Calculated properties

VFeSb (P63/mmc), uniaxial [1-100] strain of +3%, laterally clamped | PBEsol+DMFT | max. long-lived d moment (PM state) 0.715 μ_B | maximum instantaneous local moment of a d shell 2.050 μ_B | quasiparticle mass enhancement 1.760
CaMn2Bi2 (I4/mmm), at 0.5 GPa | PBEsol+DMFT | max. long-lived d moment (PM state) 4.671 μ_B | maximum instantaneous local moment of a d shell 4.709 μ_B
Fe8In (I4/mmm) | PBEsol+DMFT | max. long-lived d moment (PM state) 2.170 μ_B | maximum instantaneous local moment of a d shell 2.555 μ_B
ZrNi4Ag (F-43m), -1.2% equibiaxial strain in (001) | PBEsol+DMFT | max. long-lived d moment (PM state) 0.102 μ_B | maximum instantaneous local moment of a d shell 1.013 μ_B | quasiparticle mass enhancement 1.539
Y2NiZn (Amm2) | PBEsol+DMFT | max. long-lived d moment (PM state) 0.044 μ_B | maximum instantaneous local moment of a d shell 1.004 μ_B | quasiparticle mass enhancement 1.044
B19 TiAu martensite, +1% equibiaxial strain in (001) | PBEsol+DMFT | max. long-lived d moment (PM state) 0.603 μ_B | maximum instantaneous local moment of a d shell 1.749 μ_B | quasiparticle mass enhancement 1.648
rhombohedral LaFeO3, -2% [0001] uniaxial strain | PBEsol+DMFT | max. long-lived d moment (PM state) 4.631 μ_B | maximum instantaneous local moment of a d shell 4.665 μ_B
hexagonal NbB2, -0.8% equibiaxial strain in (10-10) | PBEsol+DMFT | max. long-lived d moment (PM state) 0.043 μ_B | maximum instantaneous local moment of a d shell 1.677 μ_B | quasiparticle mass enhancement 1.061
Zr5TiN6 (P-6m2) | PBEsol+DMFT | max. long-lived d moment (PM state) 0.044 μ_B | maximum instantaneous local moment of a d shell 1.396 μ_B | quasiparticle mass enhancement 1.036
MoWTi2Si4 (Pmm2) | PBEsol+DMFT | max. long-lived d moment (PM state) 0.116 μ_B | maximum instantaneous local moment of a d shell 1.730 μ_B | quasiparticle mass enhancement 1.108
Na2TiWN4 (I-4) | PBEsol+DMFT | max. long-lived d moment (PM state) 0.041 μ_B | maximum instantaneous local moment of a d shell 1.335 μ_B
Rh3Ni2 (C2/m) | PBEsol+DMFT | max. long-lived d moment (PM state) 0.217 μ_B | maximum instantaneous local moment of a d shell 1.292 μ_B | quasiparticle mass enhancement 1.513